DFT results

Compound; System; Method; Remark; Initial-state Zn 1s binding energy relative to the average for zinc in the defect-free film [eV]; Initial-state Zn 1s core-level binding energy shift relative to the same atom in the defect-free structure [eV]
amorphous InGaZnO4; "Zn atom (bonded to 4 O; 3.88 Å from the defect) at an O vacancy (charge 0; the missing O was bonded to 1 Ga and 2 Zn; nearest metals Ga at 1.5 Å, Zn at 1.5 Å, Zn at 2.2 Å, Ga at 3.2 Å and Ga at 3.6 Å)"; r2SCAN; "not checked against measurements; a learned potential made the glass; with the core hole its sign may differ"; -0.11; -0.06